RPBE predicts that GaAs (#216) (in tension along [100], other stresses relaxed) (remark: not checked against measurements) has an engineering strain at the peak of the tensile stress–strain curve of 30 %.
r2SCAN+rVV10 with spin–orbit coupling gives La on W's site in free-standing monolayer 2H-WSe2 (remark: such values missed their lab check) a (0/−) charge transition level above the VBM of 0.58 eV, a (0/−) charge transition level below the CBM of 0.83 eV, a (0/-1) transition level referenced to vacuum of -4.51 eV, a (−/2−) charge transition level above the VBM of 1.41 eV, a (−/2−) charge transition level below the CBM of 0.00 eV and a (-1/-2) transition level referenced to vacuum of -3.68 eV.